Simulation summary

According to DFT (r2SCAN), an O atom (bonded to 1 In, 1 Ga and 2 Zn; 3.22 Å from the defect) at an O vacancy holding one H (charge +1; as H on metal; the missing O was bonded to 1 In, 1 Ga and 2 Zn; nearest metals Zn at 1.8 Å, In at 2.2 Å, Zn at 2.3 Å, Zn at 3.0 Å and Ga at 3.1 Å) in a-InGaZnO4 obtained at a quenching rate of 3 K ps⁻¹ (remark: not checked against measurements; a learned potential made the glass; without the cell's charged background, about 0.2 eV higher per unit of positive charge; with the core hole its sign may differ) has an O 1s binding energy shift without final-state effects, relative to the O average in the defect-free film of 0.34 eV and an O 1s BE shift (initial state only, same atom, defective minus pristine) of -0.12 eV.
According to DFT (r2SCAN), an O atom (bonded to 2 In and 1 Zn; 2.52 Å from the defect) at an O vacancy (charge 0; the missing O was bonded to 3 In; nearest metals In at 1.3 Å, In at 2.2 Å, In at 3.0 Å, Zn at 3.3 Å and In at 3.3 Å) in amorphous In-Ga-Zn oxide (In:Ga:Zn = 5:1:6) (remark: not checked against measurements; a learned potential made the glass; includes a lasting rearrangement of the glass; with the core hole its sign may differ) has an O 1s binding energy shift without final-state effects, relative to the O average in the defect-free film of -0.23 eV and an O 1s BE shift (initial state only, same atom, defective minus pristine) of 0.24 eV.
According to DFT (r2SCAN), an O atom (bonded to 1 In and 3 Zn; 3.25 Å from the defect) at an O vacancy holding one H (charge +1; as H on metal; the missing O was bonded to 1 In and 3 Zn; nearest metals Zn at 1.9 Å, Zn at 2.0 Å, Zn at 2.2 Å, In at 2.4 Å and Zn at 3.0 Å) in amorphous In-Zn-O with In:Zn = 1:1 (remark: not checked against measurements; a learned potential made the glass; without the cell's charged background, about 0.2 eV higher per unit of positive charge; with the core hole its sign may differ) has an O 1s binding energy shift without final-state effects, relative to the O average in the defect-free film of -0.02 eV and an O 1s BE shift (initial state only, same atom, defective minus pristine) of 0.13 eV.
According to DFT (r2SCAN), an O atom (neighbours Ga at 1.94 Å (which has 3 O), In at 2.21 Å (6 O), In at 2.29 Å (6 O), In at 2.30 Å (6 O); 2.97 Å from the defect) at an O vacancy holding one H (charge +1; as H on metal; the missing O was bonded to 1 In and 2 Ga; nearest metals Ga at 2.1 Å, Ga at 2.4 Å, In at 2.7 Å, Zn at 3.2 Å and Zn at 3.2 Å) in In-Ga-Zn oxide (amorphous, 2:1:2 metal atomic ratio) (remark: not checked against measurements; a learned potential made the glass; without the cell's charged background, about 0.2 eV higher per unit of positive charge; with the core hole its sign may differ) has an O 1s binding energy shift without final-state effects, relative to the O average in the defect-free film of 0.41 eV and an O 1s BE shift (initial state only, same atom, defective minus pristine) of 1.04 eV.
According to DFT (r2SCAN), an O atom (bonded to 4 In; 3.98 Å from the defect) at an O vacancy holding two H (charge +2; as one H on metal and a hydroxyl; the missing O was bonded to 4 In; nearest metals In at 1.9 Å, In at 2.2 Å, In at 2.3 Å, In at 2.5 Å and In at 3.7 Å) in non-crystalline In2O3 (remark: not checked against measurements; a learned potential made the glass; without the cell's charged background, about 0.2 eV higher per unit of positive charge; with the core hole its sign may differ) has an O 1s binding energy shift without final-state effects, relative to the O average in the defect-free film of -0.07 eV and an O 1s BE shift (initial state only, same atom, defective minus pristine) of 0.01 eV.
At the DFT (r2SCAN) level, an O atom (bonded to 2 Ga and 1 Zn; 1.94 Å from the defect) at interstitial H (charge -1; as a hydroxyl; nearest metals Zn at 2.4 Å, Ga at 2.6 Å, Ga at 2.7 Å, Zn at 3.0 Å and Ga at 3.0 Å) in In-Ga-Zn oxide (amorphous, 1:1:2 metal atomic ratio) (remark: not checked against measurements; a learned potential made the glass; metals trap two of the electrons, and in HSE06 such forms are almost never as stable as charge +1; without the cell's charged background, about 0.2 eV higher per unit of positive charge; with the core hole its sign may differ) shows an O 1s binding energy shift without final-state effects, relative to the O average in the defect-free film of -0.04 eV and an O 1s BE shift (initial state only, same atom, defective minus pristine) of 0.20 eV.
At the DFT (r2SCAN) level, an O atom (bonded to 2 Ga and 1 Zn; 3.10 Å from the defect) at an O vacancy holding one H (charge -1; as H on metal; the missing O was bonded to 1 In and 2 Ga; nearest metals Ga at 1.9 Å, In at 2.5 Å, Ga at 2.7 Å, In at 3.0 Å and In at 3.6 Å) in In-Ga-Zn oxide (amorphous, 1:2:1 metal atomic ratio) (remark: not checked against measurements; a learned potential made the glass; metals trap two of the electrons, and in HSE06 such forms are almost never as stable as charge +1; includes a lasting rearrangement of the glass; without the cell's charged background, about 0.2 eV higher per unit of positive charge; with the core hole its sign may differ) shows an O 1s binding energy shift without final-state effects, relative to the O average in the defect-free film of 0.03 eV and an O 1s BE shift (initial state only, same atom, defective minus pristine) of -0.09 eV.
According to DFT (r2SCAN), an O atom (bonded to 1 In and 2 Zn; to 1 In and 3 Zn without the defect; 3.11 Å from the defect) at interstitial H (charge -1; as a hydroxyl; nearest metals Zn at 2.4 Å, Zn at 2.7 Å, In at 2.7 Å, In at 2.7 Å and In at 2.8 Å) in In-Ga-Zn oxide (amorphous, 1:3:6 metal atomic ratio) (remark: not checked against measurements; a learned potential made the glass; metals trap two of the electrons, and in HSE06 such forms are almost never as stable as charge +1; includes a lasting rearrangement of the glass; without the cell's charged background, about 0.2 eV higher per unit of positive charge; with the core hole its sign may differ) has an O 1s binding energy shift without final-state effects, relative to the O average in the defect-free film of -0.88 eV and an O 1s BE shift (initial state only, same atom, defective minus pristine) of -0.49 eV.
According to DFT (r2SCAN), an O atom (bonded to 2 Ga and 1 Zn; 2.66 Å from the defect) at interstitial H (charge +1; as a hydroxyl; nearest metals Ga at 2.4 Å, Zn at 2.4 Å, Zn at 2.4 Å, Zn at 2.7 Å and Zn at 2.9 Å) in amorphous Ga-Zn-O with Ga:Zn = 1:2 (remark: not checked against measurements; a learned potential made the glass; includes a lasting rearrangement of the glass; without the cell's charged background, about 0.2 eV higher per unit of positive charge; with the core hole its sign may differ) has an O 1s binding energy shift without final-state effects, relative to the O average in the defect-free film of -0.01 eV and an O 1s BE shift (initial state only, same atom, defective minus pristine) of 0.30 eV.
According to DFT (r2SCAN), an O atom (bonded to 1 In, 1 Ga and 1 Zn; 4.00 Å from the defect) at interstitial H (charge +1; as a hydroxyl; nearest metals In at 2.6 Å, Zn at 2.6 Å, In at 2.6 Å, In at 2.6 Å and In at 2.7 Å) in In-Ga-Zn oxide (amorphous, 5:1:3 metal atomic ratio) (remark: not checked against measurements; a learned potential made the glass; without the cell's charged background, about 0.2 eV higher per unit of positive charge; with the core hole its sign may differ) has an O 1s binding energy shift without final-state effects, relative to the O average in the defect-free film of -0.04 eV and an O 1s BE shift (initial state only, same atom, defective minus pristine) of -0.06 eV.
According to DFT (r2SCAN), an O atom (bonded to 3 Ga; 3.06 Å from the defect) at interstitial H (charge -1; as a hydroxyl; nearest metals Ga at 2.4 Å, Ga at 2.6 Å, Ga at 2.7 Å, Ga at 2.8 Å and Ga at 2.9 Å) in amorphous Ga2O3 (remark: not checked against measurements; a learned potential made the glass; metals trap two of the electrons, and in HSE06 such forms are almost never as stable as charge +1; includes a lasting rearrangement of the glass; without the cell's charged background, about 0.2 eV higher per unit of positive charge; with the core hole its sign may differ) has an O 1s binding energy shift without final-state effects, relative to the O average in the defect-free film of 0.58 eV and an O 1s BE shift (initial state only, same atom, defective minus pristine) of 0.74 eV.
According to DFT (r2SCAN), an O atom (bonded to 1 In and 3 Zn; 3.07 Å from the defect) at an O vacancy holding one H (charge +1; as H on metal; the missing O was bonded to 4 Zn; nearest metals Zn at 1.9 Å, Zn at 2.1 Å, Zn at 2.4 Å, Zn at 2.8 Å and Zn at 2.9 Å) in In-Ga-Zn oxide (amorphous, 1:1:4 metal atomic ratio) (remark: not checked against measurements; a learned potential made the glass; without the cell's charged background, about 0.2 eV higher per unit of positive charge; with the core hole its sign may differ) has an O 1s binding energy shift without final-state effects, relative to the O average in the defect-free film of 0.03 eV and an O 1s BE shift (initial state only, same atom, defective minus pristine) of 0.13 eV.
At the DFT (r2SCAN) level, an O atom (neighbours Zn at 2.03 Å (which has 4 O), In at 2.12 Å (6 O), In at 2.14 Å (5 O), Zn at 2.23 Å (4 O); 3.64 Å from the defect) at an O vacancy holding two H (charge 0; as two H on metals; the missing O was bonded to 2 In, 1 Ga and 1 Zn; nearest metals In at 2.1 Å, In at 2.1 Å, Ga at 2.3 Å, Zn at 2.8 Å and Ga at 3.3 Å) in In-Ga-Zn oxide (amorphous, 3:1:2 metal atomic ratio) (remark: not checked against measurements; a learned potential made the glass; includes a lasting rearrangement of the glass; with the core hole its sign may differ) shows an O 1s binding energy shift without final-state effects, relative to the O average in the defect-free film of -0.13 eV and an O 1s BE shift (initial state only, same atom, defective minus pristine) of -0.51 eV.
According to DFT (r2SCAN), an O atom (bonded to 2 In and 1 Zn; 3.98 Å from the defect) at interstitial H (charge -1; as a hydroxyl; nearest metals Zn at 2.5 Å, Ga at 2.6 Å, In at 2.8 Å, In at 2.9 Å and In at 3.0 Å) in In-Ga-Zn oxide (amorphous, 2:3:1 metal atomic ratio) (remark: not checked against measurements; a learned potential made the glass; metals trap two of the electrons, and in HSE06 such forms are almost never as stable as charge +1; includes a lasting rearrangement of the glass; without the cell's charged background, about 0.2 eV higher per unit of positive charge; with the core hole its sign may differ) has an O 1s binding energy shift without final-state effects, relative to the O average in the defect-free film of -0.35 eV and an O 1s BE shift (initial state only, same atom, defective minus pristine) of 0.07 eV.
According to DFT (r2SCAN), an O atom (bonded to 1 In, 1 Ga and 1 Zn; 2.85 Å from the defect) at an O vacancy (charge 0; the missing O was bonded to 1 In and 2 Ga; nearest metals In at 1.5 Å, Ga at 1.7 Å, Ga at 2.8 Å, Zn at 3.2 Å and Zn at 3.3 Å) in amorphous In-Ga-Zn oxide (In:Ga:Zn = 2:1:1) (remark: not checked against measurements; a learned potential made the glass; with the core hole its sign may differ) has an O 1s binding energy shift without final-state effects, relative to the O average in the defect-free film of -0.39 eV and an O 1s BE shift (initial state only, same atom, defective minus pristine) of -0.06 eV.
According to DFT (r2SCAN), an O atom (bonded to 4 In; 3.22 Å from the defect) at interstitial H (charge -1; as a hydroxyl; nearest metals Zn at 2.5 Å, In at 2.6 Å, In at 2.8 Å, In at 2.9 Å and In at 2.9 Å) in amorphous In-Zn-O with In:Zn = 5:1 (remark: not checked against measurements; a learned potential made the glass; it may ionize in a larger cell; metals trap two of the electrons, and in HSE06 such forms are almost never as stable as charge +1; includes a lasting rearrangement of the glass; without the cell's charged background, about 0.2 eV higher per unit of positive charge; with the core hole its sign may differ) has an O 1s binding energy shift without final-state effects, relative to the O average in the defect-free film of 0.72 eV and an O 1s BE shift (initial state only, same atom, defective minus pristine) of 0.30 eV.